Task: estimate the RPBE//rev-vdW-DF2 result for the reaction Ru(C2H5)Cp(CO)2* → Ru(cyclo[CCHCHCHCH])(C2H5)(CO)2* + H* on Ru(10-15) precovered with 1.8 (Cp) per nm² (slab cell with a surface area of 1.69 nm²) (remark: it binds differently on the clean surface).
Answer: change in apparent activation energy relative to the clean surface, both measured from the gas phase 0.77 eV

Q: What does rev-vdW-DF2 give for N2O* dissociating to N2* + O* on Rh(111) at 2.5 Me-amd/nm² (1.57 nm² cell, Me-amd: N,N'-dimethylacetamidinate) (remark: this method missed its lab check on clean surfaces' barriers; the clean surface's cell may differ in width)?
A: The change in apparent activation energy relative to the clean surface, both measured from the gas phase is -0.46 eV.

Q: What does RPBE//rev-vdW-DF2 give for the decomposition of Si3H8* to SiH3SiH2SiH2* + H* over silicon-terminated Mo3Si(110) with preadsorbed bromine (7.4 atoms/nm²) (slab cell with a surface area of 1.35 nm²) (remark: the layer rearranges into a higher form than its reference, and a lower one may exist; only an estimate, as no saddle converged; it binds differently on the clean surface)?
A: The change in apparent activation energy relative to the clean surface, both measured from the gas phase is 3.09 eV.

Task: estimate the r2SCAN+rVV10//rev-vdW-DF2 result for the reaction CH3CH(CH3)OH* → CH3C(CH3)OH* + H* on Mo(110) precovered with 4.5 N(CH3)2 per nm² (1.12 nm² cell) (remark: the same calculation in rev-vdW-DF2 missed its lab check on clean surfaces' barriers; the layer rearranges into a higher form than its reference, and a lower one may exist; it binds differently on the clean surface).
Answer: change in apparent activation energy relative to the clean surface, both measured from the gas phase 1.62 eV

Task: estimate the r2SCAN+rVV10//rev-vdW-DF2 result for H2O(ads) → OH(ads) + H(ads) on Ir(111) at a CO precoverage of 7.8 nm⁻² (slab cell with a surface area of 1.03 nm²) (remark: the same calculation in rev-vdW-DF2 missed its lab check on clean surfaces' barriers; the layer rearranges into a higher form than its reference, and a lower one may exist; it binds differently on the clean surface).
Answer: change in apparent activation energy relative to the clean surface, both measured from the gas phase 0.28 eV